At the LAK on r2SCAN geometries level, a Zn atom (bonded to 4 O at 1.93 to 2.05 Å) in amorphous InGaZnO4 (cooled at 3 K/ps) (defect-free, quenched sample 3) (remark: such values missed their lab check; a learned potential made the glass) shows a quadrupole coupling C_Q of ⁶⁷Zn of 29.3 MHz.